Simulation summary

Crystal	Symmetry	Case	Theory	Remark	Result
BaSn2Te3	C2/c	(001) surface, 8.7 Å film	HSE06 hybrid DFT	-	calculated energy gap 1.53 eV
HfTaGaC	P-3m1, no. 164	-	SevenNet-0 (machine-learned potential)	-	E_f -0.66 eV atom⁻¹
LiAuS2	C2/m	-	PET-OMat-S (machine-learned potential)	-	bulk modulus B 37 GPa
2H-YCuO2	P63/mmc	(11-20) surface, 3.5 Å film	DFT (PBEsol)	-	electron affinity χ 2.44 eV
MgZnSiO4	Pmc2_1, no. 26	Li replacing Mg, substituted fraction x = 1/4	r2SCAN meta-GGA	-	substitutional energy 3.08 eV
K2Li2ThS4(010)	C2/m, no. 12	8.2 Å thin film	HISS	-	calculated min. direct gap 2.752 eV
Ag2ZnSiO4	Pc, no. 7	vanadium replacing Si, substituted fraction x = 1/4	HSE06 hybrid DFT	-	calculated maximum gap around the Fermi energy 2.075 eV; calculated HOMO-LUMO gap 0.000 eV
Hf2NbPd9	P4/mmm	neutral Nb-on-Pd antisite (site 2 of 4), 24-atom cell	r2SCAN meta-GGA	-	DOS near E_F (about ±0.4 eV) 0.573 states/eV per atom
ordered CuIn0.5Al0.5SSe(100)	C2, no. 5	5.5 Å thin film	HSE06 hybrid DFT	-	calculated min. direct gap 2.424 eV
Y2PtAs2	P63mc	-	PET-OMAD-S (machine-learned potential)	-	wavenumber of the lowest-lying optical phonon at the Brillouin zone centre (negative if imaginary) 40.39 cm⁻¹
La2CuZnSi2(11-20)	P-6m2, no. 187	8.3 Å thin film	r2SCAN+SOC	-	DOS near E_F (about ±0.2 eV) 0.688 states/eV per atom
PdSn4(101)	P4/nbm, no. 125	8.5 Å thin film	HSE06 hybrid DFT	-	calculated energy gap 0.00 eV
CaMg3Ge8O20	Pm, no. 6	-	r2SCAN meta-GGA	-	average electron effective mass 0.33 m0
ZnTiF6	P-31c, no. 163	neutral Ti vacancy, 48-atom simulation cell	DD-r2SCANH	doubtful	calculated maximum gap around the Fermi energy 5.975 eV
Mn8V3FeAl4	Pm-3m	-	DFT (PBEsol)	doubtful	net magnetization 0.56 Bohr magnetons per atom
KGaSb4	Pnma, no. 62	neutral Sb vacancy (site 3 of 4), 48-atom supercell, elemental reference states	OFR2	doubtful: it includes the strain energy of another functional's geometry	formation enthalpy 1.69 eV
Ca2Pd3Zn	R-3m	Y substituting for Ca, 1 in 8	DFT (PBEsol)	-	DOS near E_F (about ±0.4 eV) 0.371 states/eV per atom
Ba4HfO6	R-3c, no. 167	La replacing Ba (6-fold site), substituted fraction x = 1/16	DFT (PBEsol)	doubtful: the cells may be in different spin or electronic states, so their differences needn't come from the stated change	calculated maximum gap around the Fermi energy 2.945 eV; calculated HOMO-LUMO gap 0.026 eV
Cr4SnSe8	R-3m, no. 166	neutral Se vacancy (site 2 of 2), 26-atom supercell, elemental reference states	DFT-LDA	doubtful: it includes the strain energy of another functional's geometry	formation enthalpy 1.80 eV
HfZr4TiN6	P4mm, no. 99	C replacing N (site 6 of 6), substituted fraction x = 1/24	r2SCAN meta-GGA	-	substitutional energy 1.45 eV
SrPt2ZnGe(100)	I-4m2, no. 119	6.5 Å thin film	DFT (PBEsol)	-	calculated energy gap 0.00 eV
HfSb2(101)	I4/mcm, no. 140	6.8 Å thin film	DFT (PBEsol)	-	workfunction 4.44 eV
SnGe13	R3m, no. 160	neutral Ge vacancy (site 13 of 13), Sn-rich case, periodic cell with 42 atoms	HSE06 hybrid DFT	doubtful: the cell isn't fully relaxed	formation enthalpy 1.36 eV
Y3Te2Se	I4/mmm	(001) surface, 9.1 Å film	r2SCAN meta-GGA	-	average nearest-neighbor distance ⟨d_NN⟩ 2.859 Å; extent of the slab's atomic coordinates along the surface normal 6.603 Å; minimum interatomic distance 2.672 Å